Simulation summary

When Pd3Li4Si (R32) is calculated with r2SCAN meta-GGA, the volume is 14.4 Å3/atom.
When SnMgBaAs2 (Cmc2_1) is calculated with r2SCAN+rVV10, the effective mass of holes in the c direction is 0.48 mₑ, the b-axis hole effective mass is 0.58 mₑ and the hole eff. mass (a direction) is 0.79 mₑ.
We ran r2SCAN meta-GGA on AlNbTiC (P6_3mc) and found that its magnitude of the Nb quadrupole coupling constant is 28.5 MHz, its highest ν_NQR(Nb) is 4.75 MHz, its aluminum electric field gradient (Vzz) is -4.27 ×10²¹ V/m², its asymmetry parameter of the electric field gradient at Al is 0.00, its magnitude of the Al quadrupole coupling constant is 15.1 MHz and its highest ν_NQR(Al) is 4.54 MHz.
When Ga5CuHf (P4/mmm) is calculated with r2SCAN meta-GGA, the bare Drude plasma energy is 6.38 eV, the unscreened plasma energy (minimum over polarisation directions) is 5.98 eV, the lowest plasmon energy is 14.52 eV, the −ε′/ε″ (633 nm) is 0.39, the absorptance averaged over the solar spectrum in the opaque limit is 29 % and the light transmittance τv of a 10 nm layer is 16 %.
When Np8CrS17 (C2/m) is calculated with r2SCAN meta-GGA, the magnitude of the Cr spin magnetic moment with spin-orbit coupling is 2.65 μB and the net spin magnetisation including spin-orbit coupling is 26.96 μB per formula unit.
We ran r2SCAN meta-GGA on Y2Pd3Pt3 (Pmmm) and found that its nearest-neighbour bond length d(Pd–Pt) is 2.88 angstrom, its shortest Pt–Pt bond length is 2.88 angstrom and its nearest-neighbour bond length d(Y–Pd) is 2.88 angstrom.
We ran r2SCAN meta-GGA on Rh2La3Ge4 (C2/m) and found that its interband contribution to ε2 at 0.5 eV is 44, its interband contribution to ε2 at 0.75 eV is 32, its interband contribution to ε2 at 1 eV is 32, its interband contribution to ε2 at 1.25 eV is 28, its interband contribution to ε2 at 1.5 eV is 22 and its interband contribution to ε2 at 2 eV is 16.
We ran r2SCAN shifted to the HSE06 gap on Rb2OsF8 (Imm2) and found that its static refractive index n(0) is 1.56, its optical dielectric constant is 2.44, its index of refraction n for 589 nm light is 1.58, its long-wavelength birefringence is 0.041, its birefringence at a wavelength of 589 nm is 0.043 and its Abbe number Vd is 48.
We ran r2SCAN meta-GGA on CaYPt2 (Pmn21) and found that its colour parameter L* is 75, its color coordinate a* is 4, its CIE b* is 2 and its C* value in CIELAB color space is 4.
We ran HSE06 hybrid DFT on KMnO2 (P21/m) and found that its calculated band gap Eg is 3.92 eV.
We ran r2SCAN meta-GGA on MnMoV4 (P4/mmm) and found that its wavelength at the reflectance minimum is 460 nm and its reflectivity at the bottom of the spectral dip is 54 %.
We ran r2SCAN meta-GGA on Ga3Pd2Li3 (R3m) and found that its interband contribution to ε2 at 0.5 eV is 85, its interband contribution to ε2 at 0.75 eV is 52, its interband contribution to ε2 at 1 eV is 27, its interband contribution to ε2 at 1.25 eV is 13, its interband contribution to ε2 at 1.5 eV is 7.3 and its interband contribution to ε2 at 2 eV is 5.2.
We ran r2SCAN meta-GGA on InTaHf2 (P4/mmm) and found that its real part of the dielectric function at 633 nm is 6.4 and its imaginary permittivity ε″ at 633 nm is 17.
We ran r2SCAN meta-GGA on La4Zn3 (R-3m) and found that its intensity reflection coefficient at 450 nm is 63 %, its intensity reflection coefficient at 550 nm is 58 %, its intensity reflection coefficient at 633 nm is 58 % and its intensity reflection coefficient at 650 nm is 58 %.
When gamma-selenious anhydride (Pmc2_1) is calculated with r2SCAN+rVV10, the bulk modulus is 32 GPa.
We ran r2SCAN+U on CrAcO3 (Pm-3m) and found that its splitting between the top valence band and the next same-spin band is 0.00 eV.
We ran r2SCAN meta-GGA on Sn2RhSc6 (P-62m) and found that its logarithmic volume derivative of the magnetic moment is 0.11 and its B is 78.1 GPa.
We ran r2SCAN+rVV10 on Ba8Sb5Br (I-4) and found that its volume is 40.4 Å3/atom.
When Co2LaGe2 (I4/mmm) is calculated with r2SCAN meta-GGA, the net spin moment is 0.00 Bohr magnetons per atom.
When GdBaI4 (C2/c) is calculated with r2SCAN+rVV10, the barium electric field gradient (Vzz) is 5.03 ×10²¹ V/m², the asymmetry parameter of the electric field gradient at Ba is 0.61, the magnitude of the Ba quadrupole coupling constant is 28.7 MHz, the highest ν_NQR(Ba) is 15.2 MHz, the gadolinium electric field gradient (Vzz) is -16.0 ×10²¹ V/m² and the asymmetry parameter of the electric field gradient at Gd is 0.10.
When MgIn2Te4 (R-3m) is calculated with r2SCAN+rVV10, the energy offset between the first and second valence bands is 0.00 eV.
We ran r2SCAN meta-GGA on AlGaY (C2/m) and found that its interband contribution to ε2 at 3 eV is 18 and its interband contribution to ε2 at 5 eV is 7.7.
We ran r2SCAN meta-GGA on Zn2Pd4Sr3 (C2/m) and found that its nearest-neighbour bond length d(Pd–Zn) is 2.53 angstrom and its nearest-neighbour bond length d(Sr–Pd) is 3.10 angstrom.
When strontium polonide (Fm-3m) is calculated with r2SCAN meta-GGA, the r2SCAN-calculated gap in the absence of spin-orbit effects is 1.96 eV.